Computed values

Crystal	Symmetry	System	Theory	Remark	Surface energy [J m-2]
Mg8LaSb6	R-3	(10-11) surface, 13.3 Å film	WC	doubtful: it includes the strain energy of another functional's geometry	0.69